{"compound": "Ga2Te3", "space_group": "I41md", "method": "r2SCAN+rVV10 and r2SCAN", "remark": "signs depend on the cell's orientation", "piezoelectric tensor component e15 [C m⁻²]": -0.08, "piezoelectric tensor component e31 [C m⁻²]": -0.09, "piezoelectric tensor component e33 [C m⁻²]": 0.01}
{"compound": "defect chalcopyrite In2CdTe4", "method": "r2SCAN with spin–orbit coupling", "σ/τ at zero doping and T = 600 K [×10¹⁸ per Ω m s]": 5.9e-05, "σ/τ at zero doping and T = 900 K [×10¹⁸ per Ω m s]": 0.0041}